Calculated properties

According to r2SCAN+rVV10, C₆H₁₀NNaO₉S (space group P1̄, triclinic) has a number of electrons in occupied 2p states per C atom of 2.7, a C 2p-band center vs. VBM (occupied states) of -4.72 eV, a number of electrons in occupied 2p states per O atom of 4.8, an O 2p-band center vs. VBM (occupied states) of -3.49 eV, a number of electrons in occupied 2p states per N atom of 1.8 and a N 2p-band center vs. VBM (occupied states) of -7.77 eV.
At the DFT (r2SCAN) level, Ca3RuGa3Ge2 (space group P-62m) shows a number of electrons in occupied 4s states per Ge atom of 1.5, an occupied Ge 4s band center relative to the Fermi level of -8.17 eV, a number of electrons in occupied 4p states per Ge atom of 3.5 and an occupied Ge 4p band center relative to the Fermi level of -2.02 eV.
According to DFT (r2SCAN), Rb3ZnSn4 (space group Pmmn) has a number of electrons in occupied 5p states per Sn atom of 3.0 and an occupied Sn 5p band center relative to the Fermi level of -2.60 eV.
According to DFT (r2SCAN), Zr₅Fe₄Rh (space group P4/mmm, tetragonal) has a number of electrons in occupied 4d states per Zr atom of 3.1, an occupied Zr 4d band center relative to the Fermi level of -2.21 eV, a number of electrons in occupied 3d states per Fe atom of 6.8, an occupied Fe 3d band center relative to the Fermi level of -1.81 eV, a number of electrons in occupied 4d states per Rh atom of 8.3 and an occupied Rh 4d band center relative to the Fermi level of -3.16 eV.
At the r2SCAN+U level, Ra₃Ti₃O₈ (space group P1̄, triclinic) shows a number of electrons in occupied 3d states per Ti atom of 2.1, a Ti 3d-band center vs. VBM (occupied states) of -4.64 eV, a number of electrons in occupied 2p states per O atom of 5.1 and an O 2p-band center vs. VBM (occupied states) of -4.61 eV.
At the DFT (r2SCAN) level, Ca₂Ag₂Au₁₅ (space group R3̄m, rhombohedral) shows a number of electrons in occupied 4d states per Ag atom of 9.9, an occupied Ag 4d band center relative to the Fermi level of -4.51 eV, a number of electrons in occupied 5d states per Au atom of 9.8 and an occupied Au 5d band center relative to the Fermi level of -4.48 eV.
According to DFT (r2SCAN), reidite-type hafnium silicate has a number of electrons in occupied 5d states per Hf atom of 1.6, a Hf 5d-band center vs. VBM (occupied states) of -3.86 eV, a number of electrons in occupied 3p states per Si atom of 0.8, a Si 3p-band center vs. VBM (occupied states) of -4.73 eV, a number of electrons in occupied 2p states per O atom of 5.0 and an O 2p-band center vs. VBM (occupied states) of -2.92 eV.
At the DFT (r2SCAN) level, La6MgCu2 (space group Immm) shows a number of electrons in occupied 5d states per La atom of 2.4, an occupied La 5d band center relative to the Fermi level of -1.15 eV, a number of electrons in occupied 4f states per La atom of 0.1, an occupied La 4f band center relative to the Fermi level of -0.99 eV, a number of electrons in occupied 3d states per Cu atom of 9.6 and an occupied Cu 3d band center relative to the Fermi level of -3.36 eV.
According to DFT (r2SCAN), TiFeGe (space group I4/mmm, tetragonal) has a number of electrons in occupied 3d states per Ti atom of 3.0, an occupied Ti 3d band center relative to the Fermi level of -1.74 eV, a number of electrons in occupied 3d states per Fe atom of 6.7, an occupied Fe 3d band center relative to the Fermi level of -2.76 eV, a number of electrons in occupied 4s states per Ge atom of 1.4 and an occupied Ge 4s band center relative to the Fermi level of -9.35 eV.
According to DFT (r2SCAN), LaRh₃GeB (space group Cmcm, orthorhombic) has a number of electrons in occupied 5d states per La atom of 1.9, an occupied La 5d band center relative to the Fermi level of -2.69 eV, a number of electrons in occupied 4f states per La atom of 0.2, an occupied La 4f band center relative to the Fermi level of -1.78 eV, a number of electrons in occupied 4d states per Rh atom of 8.3 and an occupied Rh 4d band center relative to the Fermi level of -2.85 eV.
At the r2SCAN+rVV10 level, CaSnGeCl₆ (space group P4₂nm, tetragonal) shows a number of electrons in occupied 5s states per Sn atom of 2.0, a Sn 5s-band center vs. VBM (occupied states) of -4.77 eV, a number of electrons in occupied 5p states per Sn atom of 1.3, a number of electrons in occupied 4s states per Ge atom of 2.0, a Ge 4s-band center vs. VBM (occupied states) of -6.20 eV and a number of electrons in occupied 4p states per Ge atom of 1.4.
According to DFT (r2SCAN), Ta₃S₅ (space group P1, triclinic) has a number of electrons in occupied 5d states per Ta atom of 4.0, a number of electrons in occupied 3p states per S atom of 4.4 and an occupied S 3p band center relative to the Fermi level of -4.79 eV.
At the DFT (r2SCAN) level, La₂CuAl₆Si₄ (space group R3̄m, rhombohedral) shows a number of electrons in occupied 3p states per Al atom of 2.0, an occupied Al 3p band center relative to the Fermi level of -4.31 eV, a number of electrons in occupied 3p states per Si atom of 3.1 and an occupied Si 3p band center relative to the Fermi level of -3.20 eV.
At the DFT (r2SCAN) level, Sb₃O₄F (space group P2/c, monoclinic) shows a number of electrons in occupied 2p states per F atom of 5.6 and a F 2p-band center vs. VBM (occupied states) of -3.93 eV.
According to DFT (r2SCAN), Sr₂PdAg₃Sn₄ (space group P4̄m2, tetragonal) has a number of electrons in occupied 4d states per Pd atom of 9.4, an occupied Pd 4d band center relative to the Fermi level of -3.01 eV, a number of electrons in occupied 4d states per Ag atom of 9.8, an occupied Ag 4d band center relative to the Fermi level of -5.31 eV, a number of electrons in occupied 5s states per Sn atom of 1.6 and an occupied Sn 5s band center relative to the Fermi level of -7.37 eV.
At the r2SCAN+rVV10 level, VSbO₂F₆ (space group P1̄, triclinic) shows a number of electrons in occupied 2p states per O atom of 4.7, an O 2p-band center vs. VBM (occupied states) of -1.84 eV, a number of electrons in occupied 2p states per F atom of 5.5 and a F 2p-band center vs. VBM (occupied states) of -2.09 eV.
According to r2SCAN+rVV10, niobium disulfide (NbS₂) (space group P6₃mc, hexagonal) has a number of electrons in occupied 4d states per Nb atom of 4.0, a number of electrons in occupied 3p states per S atom of 4.4 and an occupied S 3p band center relative to the Fermi level of -3.20 eV.
At the DFT (r2SCAN) level, Ba₂LaRhO₆ (space group Fm3̄m, cubic) shows a number of electrons in occupied 4d states per Rh atom of 6.6, an occupied Rh 4d band center relative to the Fermi level of -4.35 eV, a number of electrons in occupied 2p states per O atom of 4.9 and an occupied O 2p band center relative to the Fermi level of -2.66 eV.
At the DFT (r2SCAN) level, MgMnPa₂O₈ (space group C2, monoclinic) shows a number of electrons in occupied 2p states per O atom of 4.8 and an O 2p-band center vs. VBM (occupied states) of -2.35 eV.
At the DFT (r2SCAN) level, KVOF₄ (space group P2₁/c, monoclinic) shows a number of electrons in occupied 3p states per K atom of 6.0, a K 3p-band center vs. VBM (occupied states) of -9.28 eV, a number of electrons in occupied 3d states per V atom of 2.7, a V 3d-band center vs. VBM (occupied states) of -2.74 eV, a number of electrons in occupied 2p states per O atom of 4.5 and an O 2p-band center vs. VBM (occupied states) of -1.01 eV.
According to DFT (r2SCAN), LaAuInGa (space group F-43m) has a number of electrons in occupied 5d states per La atom of 2.4, an occupied La 5d band center relative to the Fermi level of -3.00 eV, a number of electrons in occupied 4f states per La atom of 0.2, an occupied La 4f band center relative to the Fermi level of -1.87 eV, a number of electrons in occupied 5d states per Au atom of 9.6 and an occupied Au 5d band center relative to the Fermi level of -4.73 eV.
According to DFT (r2SCAN), Y₅Mo₂C₇ (space group Cmmm, orthorhombic) has a number of electrons in occupied 4d states per Y atom of 2.0, an occupied Y 4d band center relative to the Fermi level of -2.88 eV, a number of electrons in occupied 4d states per Mo atom of 4.9, an occupied Mo 4d band center relative to the Fermi level of -2.77 eV, a number of electrons in occupied 2p states per C atom of 3.2 and an occupied C 2p band center relative to the Fermi level of -3.60 eV.
At the DFT (r2SCAN) level, Ba4InNbO8 (space group Cmmm) shows a number of electrons in occupied 5p states per Ba atom of 5.9, a Ba 5p-band center vs. VBM (occupied states) of -10.72 eV, a number of electrons in occupied 5s states per In atom of 0.6, an In 5s-band center vs. VBM (occupied states) of -4.94 eV, a number of electrons in occupied 5p states per In atom of 0.7 and an In 5p-band center vs. VBM (occupied states) of -3.03 eV.
According to DFT (r2SCAN), LaYO₂(O₂) (space group Cm, monoclinic) has a number of electrons in occupied 5d states per La atom of 1.1, a La 5d-band center vs. VBM (occupied states) of -2.47 eV, a number of electrons in occupied 4f states per La atom of 0.2, a La 4f-band center vs. VBM (occupied states) of -1.46 eV, a number of electrons in occupied 4d states per Y atom of 1.1 and an Y 4d-band center vs. VBM (occupied states) of -2.20 eV.